DFT results

Calculations on Ca on Ga's site next to Sc on Ga's site in wurtzite GaN (P63mc) (charge 0, spin 1/2, about C1 symmetry, nucleus: Ca with 4 N at 2.19 to 2.25 Å, part of the defect, 2.25 Å from the atom with the most spin) with r2SCAN on HSE06 geometries yield a ⁴³Ca quadrupolar coupling constant CQ of -2.66 MHz and a N↑ − N↓ in the atom's Voronoi cell of 0.038 electrons.